tetragonal Bi1 In3 (No. 139); r²SCAN+rVV10; Bi 6p orbital occupancy per atom: 3.0; bismuth 6p band centre (filled states only, Fermi level at zero): -2.96 eV